O8SiSn3 (space group Cmmm) / DFT-PBE / computed electronic band gap: 0.96 eV